DFT results

RhZn6GaSb8 in P1 / r2SCAN+rVV10 / net spin moment: 0.0 μB/atom